amorphous MoO3 with 4.1 OH per nm² (a model of molybdenum's native oxide), reaction O-[C4H12NSi]* + MoO2Cl2 → O-MoO2Cl* + [C4H12NSi]Cl at a full inhibitor layer of bis(dimethylamino)dimethylsilane (bound by SiMe2(NMe2)2 + H* → SiC4H12N* + C2H7N; 2.0 per nm²), less one molecule per cell,, 1.46 nm² cell, gas at 10 Pa
functional: transition-state theory on rev-vdW-DF2//r²SCAN+rVV10
remark: not checked against measurements; one patch of a glass that a learned potential made; with estimated vibrations
log10 of the forward rate constant from the adsorbed state (s⁻¹) at 400 °C: 2.0

amorphous HfO₂ film surface with an areal OH density of 6.7/nm², reaction O-[C3H9Si]* + ZnEt2 → O-ZnEt* + [C3H9Si]Et (ZnEt2 = diethylzinc) at a full inhibitor layer of (dimethylamino)trimethylsilane (bound by SiMe3(NMe2) + H* → SiC3H9* + C2H7N; 2.5 per nm²), less one molecule per cell,, 1.19 nm² supercell, gas pressure 10 Pa
functional: transition-state theory on optB88-vdW//r²SCAN+rVV10
remark: not checked against measurements; one patch of a glass that a learned potential made; with estimated vibrations
log10 of the forward rate constant from the adsorbed state (s⁻¹) at 250 °C: -8.4

bare Ru(0001) slab, reaction [C4H9S]* + HfCp2Me2 → Me* + [C4H9S]Hf(C5H5)2Me (HfCp2Me2 = bis(cyclopentadienyl)dimethylhafnium) at a full inhibitor layer of butanethiol (bound by BuSH → C4H9S* + ½ H2; 5.7 per nm²), 1.57 nm² supercell, gas pressure 10 Pa
functional: transition-state theory on rev-vdW-DF2//r²SCAN+rVV10
remark: not checked against measurements; an inhibitor lifts off the surface, over an unknown barrier; from a constrained structure, not a true saddle; with estimated vibrations
log10 of the forward rate constant from the adsorbed state (s⁻¹) at 250 °C: -53.8

bare W(110), reaction [C4H9S]* + WOCl4 → Cl* + [C4H9S]WOCl3 at a full inhibitor layer of butanethiol (bound by BuSH → C4H9S* + ½ H2; 6.1 per nm²), 1.48 nm² cell, gas at 10 Pa
functional: transition-state theory on rev-vdW-DF2//r²SCAN+rVV10
remark: not checked against measurements; from a constrained structure, not a true saddle; the adsorbed precursor is ionized, so this holds only at about one per cell; the top may be a constrained point on the way into the layer; with estimated vibrations
log10 of the forward rate constant from the adsorbed state (s⁻¹) at 400 °C: -21.0

bare Cu(111), reaction [C12H28NSi]* + HfCp(NMe2)3 → NMe2* + [C12H28NSi]Hf(C5H5)(NMe2)2* (HfCp(NMe2)3 = (cyclopentadienyl)tris(dimethylamido)hafnium) at a full inhibitor layer of (dimethylamino)dimethyl(octyl)silane (bound by SiMe2(nOct)(NMe2) → SiC12H28N* + ½ H2; 1.3 per nm²), 1.48 nm² cell, gas at 10 Pa
functional: transition-state theory on optB88-vdW//r²SCAN+rVV10
remark: not checked against measurements; with estimated vibrations
log10 of the forward rate constant from the adsorbed state (s⁻¹) at 250 °C: -10.5

wurtzite-type CoO(0001) surface with a bridging OH coverage of 5.7 nm⁻² (model of the native oxide of Co), reaction HfCp(NMe2)3 → Hf(C5H5)(NMe2)2* + NMe2* (HfCp(NMe2)3 = (cyclopentadienyl)tris(dimethylamido)hafnium), 1.40 nm² supercell, gas pressure 10 Pa
functional: transition-state theory on HSE06-D3(BJ)//r²SCAN+rVV10
remark: r2SCAN+rVV10 missed its lab check on sticking probabilities; a lower path may exist; includes a rearrangement of the surface; with estimated vibrations
log10 of the forward rate constant from the adsorbed state (s⁻¹) at 250 °C: 7.5

bare TiN(100) slab, reaction [C2F3O2]* + Mo(CO)6 → [C2F3O2]Mo(CO)5* + CO at a full inhibitor layer of CF3COOH (bound by CF3COOH → C2O2F3* + ½ H2; 5.6 per nm²), 1.78 nm² supercell, gas pressure 10 Pa
functional: transition-state theory on rev-vdW-DF2//r²SCAN+rVV10
remark: not checked against measurements; from a constrained structure, not a true saddle; with estimated vibrations
log10 of the forward rate constant from the adsorbed state (s⁻¹) at 250 °C: -58.6

amorphous SiO2 with 4.1 OH per nm², reaction O-H* + Ru(EtCp)2 → O-Ru(EtCp)* + EtCpH (Ru(EtCp)2 = bis(ethylcyclopentadienyl)ruthenium) at a full inhibitor layer of (dimethylamino)dimethyl(octyl)silane (bound by SiMe2(nOct)(NMe2) + H* → SiC10H23* + C2H7N; 2.8 per nm²), 1.45 nm² cell, gas at 10 Pa
functional: transition-state theory on rev-vdW-DF2//r²SCAN+rVV10
remark: not checked against measurements; from a constrained structure, not a true saddle; one patch of a glass that a learned potential made; the slab has a lower form; with estimated vibrations
log10 of the forward rate constant from the adsorbed state (s⁻¹) at 250 °C: -64.9